First-principles data

bare Ru(0001) versus amorphous Ta2O5 with 4.7 OH per nm², initial uptake of (1,3-cyclohexadiene)(p-cymene)ruthenium with no inhibitor, precursor at 10 Pa by transition-state theory on r²SCAN+rVV10 (no better than guessing on published processes) (remark: this method missed its lab check on sticking probabilities; first steps on ideal surfaces, not a film's selectivity; one patch of a glass that a learned potential made; the limits are for a further step that takes 1 s or no time; the slab has a lower form; this approach missed its lab check on selectivity; uptake on Ru(0001) may be too high; uptake on Ta2O5 may be too low) -> lower limit of log_10[R_uptake(Ru(0001))/R_uptake(Ta2O5)] at 150 °C 0.0, lower limit of log_10[R_uptake(Ru(0001))/R_uptake(Ta2O5)] at 250 °C 2.1, lower limit of log_10[R_uptake(Ru(0001))/R_uptake(Ta2O5)] at 350 °C 2.9, upper limit of log10 of the uptake rate on Ru(0001) over that on Ta2O5 at 150 °C 8.9, upper limit of log10 of the uptake rate on Ru(0001) over that on Ta2O5 at 250 °C 11.2, upper limit of log10 of the uptake rate on Ru(0001) over that on Ta2O5 at 350 °C 12.7